Computed values

formula  system  theory  Hirshfeld spin population on the CH2 group  lowest Hirshfeld spin population on one C atom that bears no H  highest Hirshfeld spin population on one C atom that bears no H  lowest Hirshfeld spin population on one CH3 group  highest Hirshfeld spin population on one CH3 group  Hirshfeld spin population on the CH group
gaseous Hdmpd⁺  doublet, cation of: 2,4-dimethyl-1,3-pentadiene  ωB97X-D3(BJ)  0.46  0.03  0.24  0.01  0.06  0.15